First-principles data

the reaction CHOH* → HCO* + H* on Ru(10-11) by harmonic transition-state theory on rev-vdW-DF2 (remark: this method missed its lab check on barriers) -> log10 k_fwd (s⁻¹) at 200 °C 8.5, log10 k_fwd (s⁻¹) at 300 °C 9.3, log10 k_fwd (s⁻¹) at 400 °C 9.9, log10 of the reverse rate constant in s⁻¹ at 300 °C, per site at unit coverages -0.5
a free-standing (011) film of 8 cation layers cut from polar orthorhombic (Pca21) ZrO2, polar axis c, 1×2 cell, with 3 × (F⁻ added on the positive face and O replaced by F on the negative face) per 76 Å² cell by r²SCAN+rVV10 (remark: not checked against measurements; it may have no barrier to the lower form; only metastable) -> average Bader charge per cation in cation layer 1 from the P+ surface 2.65 e, average Bader charge per cation in cation layer 2 from the P+ surface 2.68 e, average Bader charge per cation in cation layer 3 from the P+ surface 2.67 e, average Bader charge per cation in cation layer 4 from the P+ surface 2.68 e, average Bader charge per cation in cation layer 5 from the P+ surface 2.68 e, average Bader charge per cation in cation layer 6 from the P+ surface 2.67 e
surface reaction RuH2(PF3)_ads → RuH2_ads + PF3_ads on RuAl(100), Al termination by harmonic transition-state theory on RPBE//rev-vdW-DF2 -> log10 k_fwd (s⁻¹) at 200 °C -4.3, log10 k_fwd (s⁻¹) at 300 °C -1.1, log10 k_fwd (s⁻¹) at 400 °C 1.1
vacancy–adatom pair (V_W with an adjacent H adatom) in isolated single-layer 2H-WS2 by r²SCAN+rVV10 (remark: not checked against measurements) -> formation energy when neutral (from H2 gas and bcc W) 6.30 eV
gas-phase electron-impact dissociative ionization In(SiH3)3 + e⁻ → SiH3⁺ + In(SiH3)2 + 2e⁻ by PBE0-D3(BJ)//ωB97X-D3(BJ) (remark: not checked against measurements) -> thermochemical threshold E_th(0 K) 10.75 eV
decomposition of the AlO adsorbate to Al and O adatoms on molybdenum (110) by RPBE//rev-vdW-DF2 (remark: the saddle has no imaginary mode on a rigid slab) -> activation energy (E_a) relative to the adsorbed reactant state 0.15 eV
the gas-phase reaction Nb(OEt)5 + H2O → Nb(OH)(OEt)4 + EtOH by r²SCAN-D4//PBE0-D3(BJ) (remark: not checked against measurements) -> ΔH_rxn at 298 K 7.9 kJ mol⁻¹
clean (100)-oriented TiN surface, C atom (bonded to 3 H and C; one of 2 alike) of intact adsorbed acetone, coverage 0.86 per nm² by r²SCAN ΔSCF on r²SCAN+rVV10 geometries (remark: its lab check passed, but had no case like this; the hole is probably overscreened in this small cell) -> Fermi-referenced C 1s XPS binding energy calibrated to a single measured peak 284.93 eV
amorphous InGaZnO_x (In/Ga/Zn molar ratio 1/3/6), Ga atom (bonded to 4 O; 3.65 Å from the defect) at interstitial H (charge -1; as a hydroxyl; nearest metals Ga at 2.4 Å, Zn at 2.6 Å, In at 2.7 Å, In at 2.7 Å and Zn at 3.0 Å) by HSE06 on r²SCAN geometries (remark: such values missed their lab check; a learned potential made the glass; metals trap two of the electrons, and in HSE06 such forms are almost never as stable as charge +1) -> C_Q(⁷¹Ga) 23.9 MHz
C on Si's site with added H near the interface of SiO2 on the polar faces of 4H-SiC, 5.8 Å into the 4H-SiC from interface 1, the Si face, (0001), of 4H-SiC against SiO2 by DFT-HSE06 (remark: one site in one model; the passivant doesn't stay bonded at the defect; not checked against measurements) -> binding energy (positive if bound) relative to interstitial H 7.0 Å into the 4H-SiC (Fermi level at the VBM of 4H-SiC) 1.71 eV, binding energy (positive if bound) relative to interstitial H 7.0 Å into the 4H-SiC (Fermi level at mid-gap of 4H-SiC) 1.78 eV
gaseous SiEt, name: ethylsilicon by CCSD(T)//ωB97X-D3(BJ) -> adiabatic electron affinity 0.90 eV
InNi2Sc in Fm-3m, r2SCAN structure by DFT-HSE06 -> ρ₀λ product (constant mean free path approximation) 9.06 ×10⁻¹⁶ Ω m²
(Y, Ta) co-doped monoclinic HfO2 (P21/c) with 6.25% Y and 6.25% Ta on the cation sites, clamped to the polar phase's (001) plane at -2% biaxial strain, in its own lowest orientation, one quasi-random Hf28Y2Ta2O64 cell by r²SCAN+rVV10 (remark: not checked against measurements) -> shortest pseudocubic lattice parameter 4.929 Å, intermediate-length cell edge in the pseudocubic setting 5.134 Å, maximum pseudocubic lattice parameter 5.339 Å
single hydrogen atom at an oxygen vacancy site in amorphous In-Ga-Zn oxide, cation ratio In:Ga:Zn = 3:2:1, mean over sites by HSE06 (relaxed in HSE06) (remark: a learned potential made the glass; not checked against measurements; leaves out levels buried in the valence band, so may be too shallow; some of its traps are shallow in r2SCAN, and may ionise in a larger cell) -> filled Kohn-Sham defect level relative to the conduction band minimum, charge -1 -0.89 eV
Os in P6_3/mmc, freestanding 3.02 nm thick membrane with (0001) surface orientation, made, 14 atomic layers, 300 K, current along [11-20], by projection on atomic spheres by DFT-r2SCAN -> relative contribution of atomic layer 1 from the top to the ballistic conductance 9.9 %, relative contribution of atomic layer 2 from the top to the ballistic conductance 6.3 %, relative contribution of atomic layer 3 from the top to the ballistic conductance 6.8 %, relative contribution of atomic layer 4 from the top to the ballistic conductance 6.8 %, relative contribution of atomic layer 5 from the top to the ballistic conductance 6.8 %, relative contribution of atomic layer 6 from the top to the ballistic conductance 6.6 %
rock salt GaN with In on 33.3% of the cation sites, stress-free, one quasi-random Ga32In16N48 cell by r²SCAN+rVV10 (remark: this method missed its lab check) -> energy relative to the wurtzite phase 720.5 meV per formula unit
m-HfO2 (111) slab in vacuum (P21/c, 5 cation layers), with 3 HCl taken up on each face per 49 Å² cell by r²SCAN+rVV10 (remark: not checked against measurements; sensitive to the arrangement of H) -> ⟨d_M–O⟩ for μ_4-O at the higher-E_vac surface 2.17 Å, mean QTAIM charge of O coordinated by 4 cations at the surface with the higher vacuum level -1.34 e, ⟨d(OH–cation)⟩ for OH shared by 2 cations (higher-vacuum-level surface) 2.09 Å, average Bader charge of OH bonded to 2 cations on the surface with the higher vacuum level -0.69 e, average bond distance d_avg on the higher-vacuum-level face for H2O coordinated by 1 cation 2.21 Å, mean QTAIM charge of H2O bonded to 1 cation at the surface with the higher vacuum energy level 0.05 e
clean Si(001)-2×1, reaction SnH4(g) → SnH3* + H* (dissociative adsorption) at neighbouring atoms of two dimers in one row (bare Ge and bare Ge), 2.36 nm² cell by transition-state theory on r²SCAN+rVV10 (remark: this method missed its lab check on barriers; a barrierless path may exist; a state with two lone dangling bonds may have a lower, spin-polarized form) -> log₁₀ of the first-order rate constant for reaction from the adsorbed state, in s⁻¹, at 1000 °C 11.2
CCCC* → CCC* + C* on Rh(111) by harmonic transition-state theory on optB88-vdW//rev-vdW-DF2 (remark: the same calculation in rev-vdW-DF2 missed its lab check on barriers) -> log10 k_fwd (s⁻¹) at 200 °C -0.4, log10 k_fwd (s⁻¹) at 300 °C 1.9, log10 k_fwd (s⁻¹) at 400 °C 3.5, log10 of the reverse rate constant in s⁻¹ at 300 °C, per site at unit coverages -0.1
amorphous InGaZnO_x (In/Ga/Zn molar ratio 4/1/1), O atom (bonded to 1 In and 2 Ga; 2.62 Å from the defect) at an O vacancy holding one H (charge -1; as H on metal; the missing O was bonded to 4 In; nearest metals Ga at 1.7 Å, In at 1.7 Å, In at 1.8 Å, In at 3.2 Å and Zn at 3.6 Å) by LAK on r²SCAN geometries (remark: such values missed their lab check; a learned potential made the glass; it may ionize in a larger cell; metals trap two of the electrons, and in HSE06 such forms are almost never as stable as charge +1) -> ¹⁷O NMR quadrupolar coupling parameter C_Q 4.97 MHz
NH2/H-terminated Si(100)-(2×1) (one of each per dimer, all NH2 on the same side of the dimer row), reaction N-H* + ZrCl4 → N-ZrCl3* + HCl (first ligand exchange), 1.18 nm² cell by transition-state theory on HSE06-D3(BJ)//r²SCAN+rVV10 with a ωB97M-V cluster correction (remark: r2SCAN+rVV10 missed its lab check on barriers; a higher saddle may lie on the way; the products lie above the transition state) -> log10 of the first-order rate constant in s⁻¹ for barrier crossing from the adsorbed state at 100 °C -5.3, log10 of the first-order rate constant in s⁻¹ for barrier crossing from the adsorbed state at 200 °C -1.6, log10 of the first-order rate constant in s⁻¹ for barrier crossing from the adsorbed state at 300 °C 0.8, log10 of the first-order rate constant in s⁻¹ for barrier crossing from the adsorbed state at 400 °C 2.4
gaseous Au(PF3)⁻, anion of: (trifluorophosphine)gold by ωB97M-V//ωB97X-D3(BJ) -> 2S+1 (ground state) 1
pair of neutral Sc and Kr atoms in vacuum, lowest electronic state found, spin-unrestricted by scalar-relativistic r²SCAN -> total spin squared ⟨S²⟩ at an interatomic distance of 2 Å 0.87, total spin squared ⟨S²⟩ at an interatomic distance of 2.2 Å 0.96, total spin squared ⟨S²⟩ at an interatomic distance of 2.4 Å 1.02, total spin squared ⟨S²⟩ at an interatomic distance of 2.6 Å 1.25, total spin squared ⟨S²⟩ at an interatomic distance of 2.8 Å 1.26, total spin squared ⟨S²⟩ at an interatomic distance of 3 Å 1.26
amorphous SiO2 surface bearing 4.1 OH groups per nm², reaction O-[C3H9Si]* + ZrCl4 → O-ZrCl3* + [C3H9Si]Cl at a full inhibitor layer of (dimethylamino)trimethylsilane (bound by SiMe3(NMe2) + H* → SiC3H9* + C2H7N; 2.8 per nm²), less one molecule per cell,, 1.45 nm² cell, gas at 10 Pa by transition-state theory on rev-vdW-DF2//r²SCAN+rVV10 (remark: not checked against measurements; one patch of a glass that a learned potential made; the slab has a lower form; with estimated vibrations) -> log10(k/s⁻¹) from the adsorbed state at 250 °C -3.3
α-Al2O3 in R-3c, Ni-on-Al substitution, in its lowest form at each charge by DFT-HSE06 (remark: not checked against measurements) -> (0/-) CTL above the VBM 2.20 eV, d(E_T − E_V)/dp, 0/-1 level 22 meV/GPa, pressure coefficient of E_C − ε(0/-1) 30 meV/GPa
cubic GaP, P monovacancy, charge +2, spin 1/2, about C3v symmetry, nucleus: P with 4 Ga at 2.31 to 2.39 Å, 2.31 Å from the atom with the most spin, mean of 3 alike by DFT-HSE06 (remark: this charge is never the stable one) -> Voronoi spin population of the atom 0.015 electrons, atomic p spin population ρ_p (PAW sphere) 0.005 electrons, d-orbital spin population in the atom's PAW sphere 0.001 electrons
CH2NCH* → CH2* + HCN* on Hf/N-terminated HfN(100) by harmonic transition-state theory on rev-vdW-DF2 (remark: this method missed its lab check on barriers; the program warned about an electronic state) -> log10 k_fwd (s⁻¹) at 200 °C 5.3, log10 k_fwd (s⁻¹) at 300 °C 6.7, log10 k_fwd (s⁻¹) at 400 °C 7.7, log10 of the reverse rate constant in s⁻¹ at 300 °C, per site at unit coverages 4.6
otherwise H-terminated 4H-SiC(0001), reaction H2(g) + Cl* → H* + HCl(g) (exchange with a surface group; the two bonds swap partners) at a surface Si atom, a neighbouring Si bears H, 0.98 nm² cell by ωB97M-V//r²SCAN+rVV10 (remark: not checked against measurements) -> activation barrier from the adsorbed state 2.82 eV, transition-state energy relative to the separated reactants 2.77 eV, activation energy of the reverse reaction starting from the adsorbed products 1.89 eV
rupture of the Si–N bond of Si(NHSiH3)2(OH)-NHSiH3 (a molecular model of silicon nitride) by the OH⁻ anion together with the N(CH3)4⁺ cation in water, 3 further explicit waters, etchant at 1 mol/L, its parts already together, associative path by ωB97M-V/SMD//B3LYP-D4 (remark: this method missed its lab check) -> electronic energy of the entrance-channel complex relative to the separated-reactant asymptote -81.7 kJ mol⁻¹, electronic energy change from the separated reactants to the first transition state (forming the Si-O bond) -34.2 kJ mol⁻¹, electronic energy of the first intermediate (adduct) relative to the separated reactants -70.8 kJ mol⁻¹, electronic energy of TS2 (H transfer) relative to the separated reactants -37.8 kJ mol⁻¹, ΔE_elec of INT2 (adduct) vs. separated reactants -47.7 kJ mol⁻¹, electronic energy of TS3 (Si-N bond cleavage) relative to the separated reactants -38.4 kJ mol⁻¹
CoSi2(111) (bare, Si-Co-Si termination), Ta atom (bonded to 5 Cl, and to Co and 3 Si of the surface) of intact adsorbed TaCl5, coverage 0.91 per nm² by PBEsol ΔSCF on r²SCAN+rVV10 geometries (remark: not checked against measurements; at best metastable, as a reacted form is lower; less sure for a transition metal in a compound) -> XPS chemical shift of Ta 4f7/2 vs. Ta bonded to 5 Cl in TaCl5(g) (adsorbate-free surface work function added) -3.64 eV
In in place of one Si atom 3.2 Å below the Si-terminated Mo3Si(110) surface by BEEF-vdW on rescaled rev-vdW-DF2 geometries (remark: the same calculation in rev-vdW-DF2 missed its lab check on pure metals) -> ΔE_sub (In from InH3(g) − 3/2 H2(g), Si to Si(s)) 0.19 eV
rock-salt MgO, C-on-Mg substitution, charge +2, C relaxed off the site, no free-carrier scattering, 1e20 defects/cm³ by HSE06 (partly with r²SCAN force constants) + T-matrix and Boltzmann transport (remark: the same calculation in r2SCAN missed its lab check on dopants that give free carriers; the defect's scattering is probably a little low) -> κ_L (300 K, defect IFC perturbation only) 35.9 W/m·K